First-principles data

Crystal  Space group  Case  Method  Remark  Result
Zr5SnSb2  C2/c  -  DFT-r2SCAN  -  DOS within ~0.4 eV of E_F 0.724 states/eV per atom
Sc2Fe3Ir  P6_3/mmc  -  DFT-r2SCAN  doubtful  DOS within ~0.4 eV of E_F 0.867 states/eV per atom; maximum local spin moment 2.560 μ_B
Y5Ir3  P63/mcm  Hf substituting for Y (14-fold site), 1 in 20  DFT-HSE06  -  DOS within ~0.4 eV of E_F 0.598 states/eV per atom
UFeSi  Pnma  -  DFT-HSE06  -  DOS within ~0.4 eV of E_F 0.932 states/eV per atom